First-principles data

compound; space group; case; method; remark; result
ZnInGaO4; R3m; Sn substituting for Zn, ordered approximant, net defect charge +2 e; GGA-PBEsol; its small supercell probably lowers the symmetry; "distance from Sn to O (the 3 nearest O) 1.99 Å; stretching force constant between Sn and O (the 3 nearest O) 13.4 eV/Å²; distance from Sn to O (the 4th nearest O) 2.00 Å; stretching force constant between Sn and O (the 4th nearest O) 12.1 eV/Å²; distance from Sn to O (the 5th nearest O) 2.26 Å; stretching force constant between Sn and O (the 5th nearest O) 1.3 eV/Å²"
corundum-type Ga2O3; -; Sn substituting for Ga, q = +1; HSE; -; "distance from Sn to O (the 3 nearest O) 2.00 Å; stretching force constant between Sn and O (the 3 nearest O) 12.3 eV/Å²; distance from Sn to O (the 4th to 6th nearest O) 2.09 Å; stretching force constant between Sn and O (the 4th to 6th nearest O) 6.5 eV/Å²"
m-ZrO2; -; Sn substituting for Zr, neutral charge state; r²SCAN; -; "distance from Sn to O (the 4th to 5th nearest O) 2.14 Å; stretching force constant between Sn and O (the 4th to 5th nearest O) 4.2 eV/Å²; distance from Sn to O (the 6th nearest O) 2.20 Å; stretching force constant between Sn and O (the 6th nearest O) 1.3 eV/Å²; distance from Sn to O (the 7th nearest O) 2.39 Å; stretching force constant between Sn and O (the 7th nearest O) -1.8 eV/Å²"